Computed values

| crystal | space group | case | functional | density of states within about 0.4 eV of the Fermi level [states/eV per atom] |
|---|---|---|---|---|
| CuZnAl4 | I422 | - | RPBE | 0.272 |
| lacunar spinel GaTa<sub>4</sub>Se<sub>8</sub> | - | - | DFT-PBEsol | 0.402 |
| YCI | - | point defect Sc<sub>Y</sub> in a sheet, 1 in 8 | DFT-PBE | 0.266 |
| Pt<sub>3</sub>NiSi<sub>4</sub> (platinum nickel silicide) | No. 6 | point defect Sb<sub>Si</sub> (next to 2 Ni, 4 Pt and 2 Si), 25% Sb | DFT-PBE | 0.320 |